Computed values

| compound | space group | system | method | remark | result |
|---|---|---|---|---|---|
| TiO2 in the rutile structure with Ti partially replaced by Al and Ta (1 and 1, respectively, in 16 formula units) | - | lowest arrangement found, stress-free, space group Fmmm, the ideal rutile cell's axes a ≤ b | PBEsol | not checked against measurements | a 4.591 Å; unit-cell edge length b 4.591 Å; unit-cell edge length c 2.941 Å; cell volume divided by the number of formula units 31.00 Å³; maximum lattice angle deviation from 90° 0.1 deg |
| oxygen vacancy (V_O) close to the interface between amorphous Al2O3 and amorphous InGaZn4O7 | - | 6.4 Å into the amorphous InGaZn4O7 from interface 1, total charge 0, reaction: the O vacancy + H2 → 2 H on its cations | r²SCAN | one path at one site in one model; only H's modes are counted; not checked against measurements | vibrational zero-point term in the forward activation barrier for ¹H -0.097 eV; zero-point energy correction to the forward activation energy, with deuterium -0.069 eV; change in reverse barrier height due to zero-point energy, H case -0.077 eV; ΔZPE‡_rev (D) -0.055 eV; ΔE_ZPE (reaction, H) -0.020 eV; zero-point energy correction to the reaction energy, with deuterium -0.014 eV |
| non-crystalline Ga2O3 | - | H atom (neighbours Ga at 1.58 Å (which has 3 O), Ga at 1.73 Å (5 O); nearest O at 2.46 and 2.48 Å) at an O vacancy holding one H (charge 0; as H on metal; the missing O was bonded to 3 Ga; nearest metals Ga at 2.2 Å, Ga at 2.4 Å, Ga at 2.6 Å, Ga at 3.1 Å and Ga at 3.3 Å) | LAK on r2SCAN geometries | not checked against measurements; a learned potential made the glass; this form is never the stable one in HSE06 | ¹H a_iso 10.7 MHz; ¹H HFCC (smallest-magnitude principal component) 9.4 MHz; middle eigenvalue of the ¹H hyperfine matrix (ordered by magnitude) 10.3 MHz; A_max(¹H) (hyperfine principal value of largest magnitude) 12.5 MHz |
| 4H-SiC | P6_3mc, no. 186 | O in an interstitial position adjacent to F substituting for C, ground-state configuration in each charge state | HSE06 | not checked against measurements | CTL (+1/0) referenced to the valence band edge, cell volume changed hydrostatically by -1.5% 2.792 eV; CTL (+1/0) referenced to the valence band edge, cell volume changed hydrostatically by +1.5% 2.760 eV; defect level E(+1/0) − Ev, (001) biaxial strain of -2% 2.869 eV; defect level E(+1/0) − Ev, (001) biaxial strain of +2% 2.544 eV; (+1/0) charge transition level above the VBM at -1% strain under uniaxial stress along [100], most favorable defect orientation 2.802 eV; (+1/0) charge transition level above the VBM at +1% strain under uniaxial stress along [100], most favorable defect orientation 2.745 eV |
| (2×1) oxygen-covered Mo(110) surface at half-monolayer coverage in threefold sites | - | reaction WF6 → WF5* + F* (dissociative adsorption), surface cell area 1.12 nm² | r2SCAN+rVV10 | other bonds change too | zero-point vibrational contribution to the energy of reaction, with the separated reactants as the zero of energy and the product as the final state -0.01 eV |
| Si dangling bond (backed by three Si) near the interface of SiO2 on Si(001) under 1.5% biaxial tension | - | distance from interface 2 into the Si: 0.9 Å | HISS | one site in one model; one charge is only metastable; the same calculation in HSE06 failed its lab check | +1/0 CTL with respect to the VBM of Si -0.10 eV; 0/-1 CTL with respect to the VBM of Si 1.20 eV |
| alpha-quartz SiO2 | - | F in an interstitial position adjacent to S substituting for O, in the q = +1 charge state | r²SCAN | - | Bader charge on a single Si atom at 2.3 Å from the defect centre 3.13 e; Bader charge on a single Si atom at 2.4 Å from the defect centre 3.13 e; Bader charge on a single O atom at 2.6 Å from the defect centre -1.59 e; average partial charge from Bader analysis of 3 oxygen atoms 2.7 Å away from the defect center -1.60 e; average partial charge from Bader analysis of 2 silicon atoms 3.0 Å away from the defect center 3.23 e; average partial charge from Bader analysis of 2 oxygen atoms 3.1 Å away from the defect center -1.60 e |
| extra Bi atom in organosilicate glass (SiCOH) with CH2 as a quarter of its bridges | - | EF halfway between the valence and conduction band edges | r2SCAN+rVV10 on r2SCAN geometries | not checked against measurements; the glass is a bond-switching model | stable charge state q 0.00 e |
| gas-phase ligand exchange RuCp2 + AlCl3 → RuCpCl + AlCpCl2 | - | - | ωB97X-D3(BJ) | - | d(Ru–Cl) of the new bond in the first product 2.25 Å; MBO of the newly formed Ru–Cl bond in product 1 0.89; q_Hirshfeld(Ru) in product 1 0.32 e; Al-C distance (new bond, second product) 2.19 Å; Mayer bond order of the second product's new aluminum–carbon bond 2.18; Hirshfeld atomic charge of Al in the second reaction product 0.46 e |
| diamond cubic Si | Fd-3m | Cd on Si's site, charge -1, spin 1/2, about Cs symmetry, nucleus: Si with 3 Si at 2.32 to 2.33 Å and 1 Cd at 2.61 Å, with the most spin | HSE06 | sensitive to the k-mesh; the isotropic part lacks core polarization | ²⁹Si principal hyperfine coupling constant (smallest in magnitude) -72.9 MHz; intermediate-magnitude principal value of the ²⁹Si hyperfine tensor -73.1 MHz; largest-magnitude principal component of A(²⁹Si) -206 MHz |
| PH3 adsorbed on Ir(111) | - | - | optB88-vdW//rev-vdW-DF2 | the same calculation in rev-vdW-DF2 missed its lab check; some starts fell apart, so it may be short-lived | Ead (negative = bound) -1.88 eV |
| gas-phase reaction GeEt2 → GeHEt + C2H4 | - | - | ωB97M(2)//PBE0-D3(BJ) | not checked against measurements; the saddle lies below the separated products | Δ‡H at 298 K (one step) 71.2 kJ/mol |
| N_O in amorphous In-Zn oxide (In:Zn = 5:1) | - | O site originally coordinated by two Zn at 1.97 and 2.01 Å and two In at 2.16 and 2.18 Å | HSE06 | a learned potential made the glass; not checked against measurements, and a related check on crystals missed; a single hole may be bound too weakly; one site in one model | (0/+1) charge transition level below the CBM 0.09 eV; (-1/0) charge transition level below the CBM 0.55 eV; (0/+1) charge transition level above the VBM 1.70 eV; (-1/0) charge transition level above the VBM 1.24 eV |
| Ge–O bond cleavage in Ge(OH)3-OGe(OH)3 (a cluster model of GeO2) by H3PO4 in aqueous solution | - | 3 added explicit waters, c(etchant) = 1 mol/L, along the associative path | ωB97M-V/SMD//B3LYP-D4 | this method missed its lab check | electronic energy change on forming the reactant complex from the isolated reactants -77.4 kJ/mol; electronic energy of the Ge–O bond-forming first transition state with respect to the separated reactants -52.7 kJ/mol; electronic energy of the adduct intermediate relative to the separated reactants -58.9 kJ/mol; electronic energy ΔEel of the second TS (H transfer with rupture of the Ge–O bond) referenced to the infinitely separated reactants -39.2 kJ/mol; electronic energy change from the isolated reactants to the product complex -66.3 kJ/mol |
| entrance-channel complex of the gas-phase Al(CH3)2Cl + AlH(CH3)2 → AlH(CH3)Cl + Al(CH3)3 exchange reaction | - | singlet spin state | PW6B95-D3(BJ)//ωB97X-D3(BJ) | not checked against measurements | enthalpy relative to the separated reactants at 298 K -141.8 kJ/mol |
| perovskite (SrHfO3)_8 cell with Al occupying 1 and Ta occupying 1 of the Hf positions | - | stress-free P-1 structure, most stable ordering found, pseudocubic frame with a ≤ b ≤ c | PBEsol | the same calculation in PBEsol on the r2SCAN+rVV10 structure missed its lab check | electronic contribution to the permittivity along a 4.46; clamped-ion permittivity along the b axis 4.46; high-frequency relative permittivity parallel to the c axis 4.47 |
| a-InGaZnO4 obtained at a quenching rate of 3 K ps⁻¹ | - | O atom (neighbours Ga at 1.83 Å (which has 5 O), Zn at 2.03 Å (4 O), In at 2.14 Å (6 O), In at 2.25 Å (5 O); 3.19 Å from the defect) at an O vacancy (charge 0; the missing O was bonded to 2 In and 1 Ga; nearest metals Ga at 1.6 Å, In at 1.8 Å, In at 2.4 Å, Ga at 3.3 Å and Zn at 3.4 Å), 1 eV broadening applied, energy calibrant: measured ZnO peak | LAK with a full core hole on r2SCAN geometries | not checked against measurements; a learned potential made the glass | O K-edge XANES peak height (absolute cross section, peak 1 of 2) 1.21 Mb; σ_abs at O K-edge peak 2 of 2 0.68 Mb |
| wurtzite Ga0.75Sc0.25N with In on 4.17% of the cation sites | - | stress-free, one quasi-random Ga34Sc12In2N48 cell | r²SCAN | not checked against measurements | squared thickness-mode coupling factor k_t² 6.5 % |
| hydrogenated amorphous silicon carbonitride (SiCN:H) with 39% H (modelled as Si36N22C28H54) | - | one HCl molecule, at one cell's lowest site, centred 2.69 Å from the nearest atom of the undisturbed glass, closest contact H to H 1.48 Å, at rest | r2SCAN+rVV10 | the glass is a bond-switching model; for the intact gas, which may also react with the glass | highest harmonic eigenfrequency of the guest with the glass immobilised 2450 1/cm; 2nd highest harmonic frequency of the guest (host atoms fixed) 490 1/cm; 3rd highest harmonic vibrational wavenumber of the guest in the rigid glass 420 1/cm; 4th highest harmonic frequency from the guest-only partial Hessian 100 1/cm; 5th highest harmonic frequency from the guest-only partial Hessian 50 1/cm; 6th highest harmonic frequency from the guest-only partial Hessian 30 1/cm |
| the gas-phase reaction SiF3(OMe) → SiHF3 + HCHO | - | - | transition-state theory on PBE0-D3(BJ) | not checked against measurements | log10 k_uni (s⁻¹) in the high-pressure limit at 200 °C -23.7; log10 k_uni (s⁻¹) in the high-pressure limit at 300 °C -17.3; log10 k_uni (s⁻¹) in the high-pressure limit at 400 °C -12.8 |
| OH-terminated amorphous HfO2 (6.7 OH nm⁻²) | - | reaction [C6H6N]* + HfCl4 → Cl* + [C6H6N]HfCl3 at a full inhibitor layer of aniline (bound by aniline + OH* → C6H6N* + H2O; 4.2 per nm²), 1.19 nm² surface unit cell | ωB97M-V//r2SCAN+rVV10 | not checked against measurements; one patch of a glass that a learned potential made | reaction energy with the products still adsorbed, referenced to the separated reactants -1.05 eV; energy of the separated products relative to the separated reactants 0.04 eV |
| aqueous cleavage of the Si-O bond of SiF2-O in the ring SiF2O(SiH2O)3 (a cluster model of SiO2) by F⁻ | - | 3 added explicit waters, c(etchant) = 1 mol/L, along the associative path | ωB97M-V/SMD//B3LYP-D4 | this method missed its lab check | free energy of the pre-reaction complex with respect to the isolated reactants at 25 °C 16.0 kJ/mol; G(first intermediate, adduct) − G(separated reactants) at 25 °C -17.4 kJ/mol; ΔG_TS2 relative to the free reactants (Si-O bond forming, T = 25 °C) 1.0 kJ/mol; Gibbs free energy change from the separated reactants to the second intermediate, an adduct, at 25 °C -6.7 kJ/mol; Gibbs free energy of TS3 (3 H transfers) relative to the separated reactants at 25 °C 34.0 kJ/mol; G(INT3, adduct) − G(separated reactants) at 25 °C 15.4 kJ/mol |
| gas-phase ion-pair formation e⁻ + Nb(NtBu)(NEt2)3 → Nb(NEt2)3⁺ (rearranged) + NtBu⁻ + e⁻ | - | - | ωB97M-V//ωB97X-D3(BJ) | not checked against measurements | 0 K thermochemical threshold energy 10.18 eV |
| monoclinic (P21/c) Hf0.5Zr0.5O2 with Gd on 6.25% of the cation sites, Ti on 3.12% of the cation sites and compensating vacancies on 1.56% of the O sites | - | stress-free, one quasi-random Zr15Hf14Gd2TiO63 cell | r²SCAN | not checked against measurements | shortest pseudocubic lattice parameter 5.166 Å; middle pseudocubic lattice parameter 5.216 Å; maximum pseudocubic lattice parameter 5.319 Å |
| the gas-phase ligand exchange TiI4 + Si2H6 → TiHI3 + SiH3SiH2I | - | - | PBE0-D3(BJ)//ωB97X-D3(BJ) | not checked against measurements | H(products) − H(reactants) at 298 K 93.3 kJ/mol |
| gaseous CH2(SiCl3)2 | - | name: bis(trichlorosilyl)methane | binary-encounter-Bethe (BEB) theory on Hartree-Fock orbitals with an ωB97M-V threshold | not checked against measurements | ⟨σ_ion v⟩ for Maxwellian electrons at kT_e = 2 eV 2.5e-16 m³/s; ⟨σ_ion v⟩ for Maxwellian electrons at kT_e = 3 eV 3e-15 m³/s; ⟨σ_ion v⟩ for Maxwellian electrons at kT_e = 5 eV 2.5e-14 m³/s; ⟨σ_ion v⟩ for Maxwellian electrons at kT_e = 10 eV 1.5e-13 m³/s |
| Li + Ne system (two neutral atoms in free space) | - | lowest-energy state found, with respect to the isolated atoms | scalar-relativistic ωB97M-V | not checked against measurements | two-body interaction energy at 0.25 Å separation 483.6 eV; two-body interaction energy at 0.3 Å separation 326.4 eV; two-body interaction energy at 0.35 Å separation 232.9 eV; two-body interaction energy at 0.4 Å separation 175.1 eV; two-body interaction energy at 0.45 Å separation 137.6 eV; two-body interaction energy at 0.5 Å separation 111.2 eV |
| gas-phase reaction MoF5(NiPr2) → MoF5 + NiPr2 | - | - | CCSD(T)//PBE0-D3(BJ) | not checked against measurements | bond dissociation enthalpy (BDE) at 298 K 218.9 kJ/mol |
| breaking of the Si-O bond in a cluster model of SiO2, SiF3-OSi(OSiH3)3, on reaction with OH⁻ in the aqueous phase | - | 3 added explicit waters, c(etchant) = 1 mol/L, along the associative path | LC-ωPBE-D3(BJ)/SMD//B3LYP-D4 | this method missed its lab check; no saddle was found, so a constrained structure stands in for it | ΔG at 25 °C from the separated reactants to the first transition state (Si–O bond formation with hydrogen transfer) 38.6 kJ/mol |
| amorphous multicomponent oxide with In, Ga and Zn cations in a mole ratio of 3:1:2 | - | In atom (bonded to 5 O and 1 H; to 6 O without the defect; 2.34 Å from the defect) at an O vacancy holding one H (charge +1; as H on metal; the missing O was bonded to 4 In; nearest metals In at 2.0 Å, In at 2.3 Å, In at 2.4 Å, In at 2.4 Å and In at 3.4 Å) | r²SCAN | such values missed their lab check, which had only other elements; a learned potential made the glass; the structure isn't a minimum in HSE06; includes a lasting rearrangement of the glass | QCC C_Q for In-115 151 MHz; EFG asymmetry parameter η 0.42 |
| RuAl | Pm-3m | free-standing 1.9 nm thick (110) film, 9 atomic layers, 300 K, current along [1-10] | PBEsol + non-self-consistent spin-orbit coupling on rescaled r2SCAN geometries | not checked against measurements; functionals differ widely on its moments | ballistic conductance divided by width (Gb/W) 20.9 G₀/nm; ballistic conductance per unit cross-sectional area 0.855 ×10¹⁵ S/m²; Sharvin conductance per unit area relative to the bulk value 0.640; electrical conductivity normalized to the bulk value for the same constant relaxation time 0.496 |
| germanium-doped tetragonal-phase ZrO2 (P42/nmc), doping level 9.38% of cation sites | - | fully relaxed Zr29Ge3O64 supercell, one special quasi-random structure | r2SCAN+rVV10 | - | average Bader charge of Ge 2.50 e; average Bader charge of Zr 2.70 e; average Bader charge of O -1.34 e |